crystal & space group & system & functional & result \\
\hline
TiTaAl2 & #47 & - & r2SCAN meta-GGA & D(E) averaged from about 0.2 eV below to about 0.2 eV above EF 0.543 states/eV per atom; ⟨vF⟩ 4.651 10⁵ m/s \\
HfWTe8 & #89 & -2.25% biaxial strain in the (001) plane, other dimensions held & revPBE & D(E) averaged from about 0.2 eV below to about 0.2 eV above EF 0.278 states/eV per atom \\